monoclinic InCr₅Se₈ (Cm) was studied in r²SCAN (remark: has imaginary modes), where its most negative phonon frequency equals -24 cm^-1.
Within r²SCAN, monoclinic Ba₂SrTeO₆ (C2/m) is found to have a maximum phonon frequency of 727 cm^-1, a centroid of the phonon DOS of 296 cm^-1, a Debye temperature θD from the average phonon frequency of 568 K, a largest gap in the phonon spectrum of 132 cm^-1, a zero-point vibrational energy of 55.1 meV atom⁻¹ and a constant-volume specific heat capacity at 298 K of 0.346 J/(g K).
Within r²SCAN+SOC, rhombohedral AgSn₂TeS₃ (R-3m) (remark: The undoped crystal's own electrons and holes change the coefficient by 10 μV/K or more up to 10¹⁹ per cm³ at 300 K, up to 10²⁰ at 600 K and up to 10²¹ at 900 K, and the second set's often at heavier doping and lower temperature too. Those values, of which some even have their sign reversed, hang on the gap, and on giving electrons and holes the same relaxation time. r2SCAN usually makes a gap too narrow. HSE06 gives these bands a gap of 0.49 eV) is found to have an intrinsic carrier conc. (T = 300 K) of 3.4e+18 per cm³, an intrinsic carrier conc. (T = 600 K) of 4.3e+19 per cm³ and an intrinsic carrier conc. (T = 900 K) of 1.2e+20 per cm³.
Within HSE06+SOC, mobile holes (h⁺) in triclinic C₇H₉N₂NaO₆ (P-1) is found to have a S at carrier concentration 1e+18 cm⁻³ and T = 900 K of 757 μV K⁻¹, a S at carrier concentration 1e+19 cm⁻³ and T = 900 K of 559 μV K⁻¹, a S at carrier concentration 1e+20 cm⁻³ and T = 900 K of 359 μV K⁻¹ and a S at carrier concentration 1e+21 cm⁻³ and T = 900 K of 152 μV K⁻¹.
monoclinic Ba₂VO(PO₄)₂ (C2/c) (300 K) was studied in r²SCAN+U, where its κL ∥ a (within one 100 nm grain) equals 1.1 W/m-K, its b-axis lattice thermal conductivity of a single 100 nm grain equals 0.72 W/m-K and its lattice thermal conductivity κL of an individual 100 nm crystallite along the c axis equals 1.5 W/m-K.
tetragonal NbV₃O₁₀ (P-4m2) was studied in r²SCAN+rVV10, where its formation energy relative to the convex hull equals 98 meV atom⁻¹, its cohesive energy equals 6.10 eV per atom and its crystal density equals 3.75 g/cm3.
Within r²SCAN, orthorhombic strontium magnesium tetrafluoride (SrMgF₄) (Cmc2₁) is found to have an ion-clamped dielectric constant of 2.10, an ionic part of the relative permittivity of 8.12, a refractive index of 1.45, a birefringence of 0.024, a sub-bandgap reflectance of 0.033 and an electronic dipole polarizability of 5.09 Å³ per formula unit.
Within r²SCAN+SOC, mobile holes (h⁺) in monoclinic Cu₂HgSnTe₃Se (Cm) (remark: The undoped crystal's own electrons and holes change the coefficient by 10 μV/K or more up to 10²⁰ per cm³ at 300 K, up to 10²⁰ at 600 K and up to 10²⁰ at 900 K, and the second set's often at heavier doping and lower temperature too. Those values, of which some even have their sign reversed, hang on the overlap, and on giving electrons and holes the same relaxation time. r2SCAN can close a real gap. HSE06 gives these bands a gap of 0.15 eV) is found to have a S at carrier concentration 1e+18 cm⁻³ and T = 900 K of -20 μV K⁻¹, a S at carrier concentration 1e+19 cm⁻³ and T = 900 K of -14 μV K⁻¹, a S at carrier concentration 1e+20 cm⁻³ and T = 900 K of 41 μV K⁻¹ and a S at carrier concentration 1e+21 cm⁻³ and T = 900 K of 105 μV K⁻¹.
Within r²SCAN, rhombohedral CdSnF₆ (R-3) is found to have a formation energy per atom of -2.65 eV per atom.
rhombohedral ordered Mg₀.₅Zn₀.₅TiO₃ (R3) was studied in r²SCAN (remark: signs depend on the cell's orientation), where its Pockels tensor component r33 equals -1.38 pm/V, its Pockels tensor component r11 equals -1.36 pm/V, its Pockels tensor component r41 equals -0.53 pm/V, its Pockels tensor component r13 equals 0.24 pm/V, its Pockels tensor component r22 equals 0.19 pm/V and its Pockels tensor component r51 equals -0.07 pm/V.
half-Heusler HfPdSn (F-43m) was studied in r²SCAN, where its largest linear electro-optic coefficient equals 1.07 pm/V, its maximum electro-optic figure of merit n³r equals 76.6 pm/V, its largest n³r divided by the dielectric constant along the field equals 3.59 pm/V and its refractive index equals 4.158.
monoclinic Sr₄Zr₄O₁₁ (Pm) was studied in r²SCAN, where its mean vibrational wavenumber of the Sr sublattice equals 124 cm^-1, its mean vibrational wavenumber of the Zr sublattice equals 222 cm^-1 and its mean vibrational wavenumber of the O sublattice equals 367 cm^-1.
Electrons in LaPO4 (P21/c) was studied in r²SCAN+SOC (remark: The electrons are so heavy that they may hop rather than move in bands, which the calculation assumes), where its S at carrier concentration 1e+18 cm⁻³ and T = 600 K equals -893 μV K⁻¹, its S at carrier concentration 1e+19 cm⁻³ and T = 600 K equals -695 μV K⁻¹, its S at carrier concentration 1e+20 cm⁻³ and T = 600 K equals -496 μV K⁻¹ and its S at carrier concentration 1e+21 cm⁻³ and T = 600 K equals -297 μV K⁻¹.
tetragonal Cu₂ZnGeTe₄ (I-4) was studied in r²SCAN+rVV10 (remark: without LO-TO splitting), where its maximum zone-center phonon frequency (no LO-TO splitting) equals 218 cm^-1.
Within r²SCAN+SOC, monoclinic Cu₂HgGeTe₂Se₂ (C2) (remark: The undoped crystal's own electrons and holes change the coefficient by 10 μV/K or more up to 10¹⁹ per cm³ at 300 K, up to 10²⁰ at 600 K and up to 10²⁰ at 900 K, and the second set's often at heavier doping and lower temperature too. Those values, of which some even have their sign reversed, hang on the overlap, and on giving electrons and holes the same relaxation time. r2SCAN can close a real gap. HSE06 gives these bands a gap of 0.34 eV) is found to have a relaxation-time-normalized conductivity at 300 K (undoped, third-highest principal value) of 1.4 ×10¹⁸ per Ω m s, a relaxation-time-normalized conductivity at 600 K (undoped, third-highest principal value) of 3.5 ×10¹⁸ per Ω m s and a relaxation-time-normalized conductivity at 900 K (undoped, third-highest principal value) of 6.5 ×10¹⁸ per Ω m s.
Within r²SCAN, orthorhombic BaCaV₂O₇ (Pnma) (300 K) is found to have a 50% thermal conductivity accumulation frequency at 100 nm grain size of 76 cm^-1 and a 90% thermal conductivity accumulation frequency at 100 nm grain size of 723 cm^-1.